First-principles data

Calculations on trigonal Dy3P2Se (P-3m1) with r²SCAN yield a formation energy per atom of -2.02 eV per atom.
With r²SCANh, we obtain for triclinic BiZn2VO6 (P-1) a formation energy per atom of -1.93 eV per atom.
Calculations on cubic MnCu3 (Pm-3m) with r²SCAN yield a formation energy per atom of 0.01 eV per atom.
With r²SCANh, we obtain for orthorhombic LaO(O2) (Cmcm) a formation energy per atom of -2.28 eV per atom.
Calculations on SrNdGaO4 (I4mm) with BEEF-vdW yield a formation energy per atom of -2.69 eV per atom.
With r²SCAN, we obtain for Mo3Te4 (R-3) a formation energy per atom of -0.30 eV per atom.
With r²SCAN, we obtain for trigonal CsK2Sc(PO4)2 (P-3m1) a formation energy per atom of -2.79 eV per atom.
With HSE06, we obtain for orthorhombic In2TiO5 (Pnma) a formation energy per atom of -2.21 eV per atom.
Calculations on rock-salt SrTe (Fm-3m) with r²SCAN+rVV10 yield a formation energy per atom of -2.04 eV per atom.
Calculations on monoclinic Ca2MnSnO6 (P2_1/c) with r²SCAN+U yield a formation energy per atom of -2.55 eV per atom.
Calculations on triclinic GeV2O6 (P-1) with r²SCAN+U yield a formation energy per atom of -2.22 eV per atom.
Measurements on CaZn2 (Imma) find a formation enthalpy of -22.5 kcal/mol (298 K). Calculations on hexagonal CaZn2 (P6_3/mmc) with r²SCAN yield a formation energy per atom of -0.30 eV per atom.
With r²SCAN+rVV10, we obtain for orthorhombic MgCd2S3 (Cmc2_1) a formation energy per atom of -1.08 eV per atom.
Calculations on monoclinic AgSbTe (C2/m) with HSE06 yield a formation energy per atom of -0.08 eV per atom.
When GaTe (C2/m) is measured, the formation enthalpy is -78.8 kJ/mol (298 K, calorimetry). With r²SCAN+rVV10, we obtain for monoclinic GaTe (C2/m) a formation energy per atom of -0.42 eV per atom.
With r²SCAN, we obtain for LiPrAsH (P4/nmm) a formation energy per atom of -1.11 eV per atom.
With r²SCAN, we obtain for cubic Pb4Os6O19 (I23) a formation energy per atom of -1.22 eV per atom.
Calculations on monoclinic K2Bi8Se13 (C2/m) with r²SCAN+rVV10 yield a formation energy per atom of -0.61 eV per atom.
With r²SCAN, we obtain for B11 ZrAg a formation energy per atom of -0.12 eV per atom.
With r²SCAN, we obtain for zinc-blende Ge0.5Si0.5 a formation energy per atom of 0.01 eV per atom.
Calculations on rhombohedral Ga2Ti5N3 (R-3m) with r²SCAN yield a formation energy per atom of -1.44 eV per atom.
With r²SCAN, we obtain for rhombohedral Ba4SrHf5O15 (R-3m) a formation energy per atom of -3.64 eV per atom.
Calculations on rhombohedral BiSbTeSe2 (R3m) with r²SCAN+rVV10 yield a formation energy per atom of -0.29 eV per atom.
With r²SCAN+rVV10, we obtain for MgAl2GeN4 (I-42m) a formation energy per atom of -1.20 eV per atom.
Calculations on rhombohedral BaSr2(PO4)2 (R-3m) with r²SCAN yield a formation energy per atom of -3.15 eV per atom.
Calculations on cubic Cr4SnS8 (F-43m) with r²SCAN yield a formation energy per atom of -0.91 eV per atom.
Calculations on hexagonal LuInO3 (P6_3cm) with r²SCAN yield a formation energy per atom of -2.82 eV per atom.
Calculations on triclinic Na3NiO3 (P-1) with r²SCAN+U yield a formation energy per atom of -1.37 eV per atom.
As measured, ZrCl (R-3m) has a formation enthalpy of -63 kcal/mol (single crystal, 298.15 K). With optB86b-vdW, we obtain for rhombohedral ZrCl (R-3m) a formation energy per atom of -1.47 eV per atom.
With r²SCAN, we obtain for BaRh2Si2 (P21/c) a formation energy per atom of -0.96 eV per atom.
Calculations on tetragonal SnVO4 (I4_1md) with r²SCAN yield a formation energy per atom of -2.20 eV per atom.
Calculations on Zr4AuIn3 (P4/mmm) with r²SCAN+rVV10 yield a formation energy per atom of -0.48 eV per atom.